First-principles data

r²SCAN gives BCLa2Si [#11] a ρλ along the worst axis of 43.4 ×10⁻¹⁶ Ω m².
r²SCAN gives Y3Zn [Immm] a ρλ along the worst axis of 26.0 ×10⁻¹⁶ Ω m².
r²SCAN gives CuGaLa6 [#139] a ρλ along the worst axis of 32.8 ×10⁻¹⁶ Ω m².
r²SCAN gives Ni9Sn2W [#123] a ρλ along the worst axis of 22.5 ×10⁻¹⁶ Ω m².
r²SCAN gives N3SY4 [#166] a ρλ along the worst axis of 63.6 ×10⁻¹⁶ Ω m².
r²SCAN predicts that AgPd6Zn5 [#71] has a ρλ along the worst axis of 17.7 ×10⁻¹⁶ Ω m².
r²SCAN gives CCo2Ge2Sr2 [#12] a ρλ along the worst axis of 44.3 ×10⁻¹⁶ Ω m².
r²SCAN predicts that TiZnGa2 [P4/mmm] has a ρλ along the worst axis of 14.5 ×10⁻¹⁶ Ω m².
r²SCAN predicts that Co2RhTi5Zr2 [#127] has a ρλ along the worst axis of 27.9 ×10⁻¹⁶ Ω m².
r2SCAN+rVV10 predicts that CrIn2Te4 [#164] has a ρλ along the worst axis of 128 ×10⁻¹⁶ Ω m² and a spin polarization of the current of 61 %.
r2SCAN+rVV10 gives AgMnSnTe3 [#11] a ρλ along the worst axis of 107 ×10⁻¹⁶ Ω m² and a spin polarization of the current of 71 %.
r²SCAN predicts that Fe12Mg2P7 [#6] has a ρλ along the worst axis of 67.9 ×10⁻¹⁶ Ω m² and a spin polarization of the current of -22 %.
r²SCAN predicts that HoCd3 [Cmcm] has a ρλ along the worst axis of 20.8 ×10⁻¹⁶ Ω m².
r²SCAN gives GaN3Ti4 [#194] a ρλ along the worst axis of 50.8 ×10⁻¹⁶ Ω m².
r2SCAN+rVV10 predicts that Bi3O2Sr6 [#139] has a ρλ along the worst axis of 127 ×10⁻¹⁶ Ω m².
r²SCAN gives La6RuZn5 [Immm] a ρλ along the worst axis of 23.3 ×10⁻¹⁶ Ω m².